Simulation summary

1. ordered Hf<sub>0.5</sub>Zr<sub>0.5</sub>O<sub>2</sub> (space group Cmmm): DFT (PBE) (remark: doubtful: it includes the strain energy of another functional's geometry) energy relative to the P21 structure 33.36 meV/atom